Cd$_2$Zn$_4$SOTe$_4$ (C2) was studied in r²SCAN, where its volume equals 25.4 Å³/atom.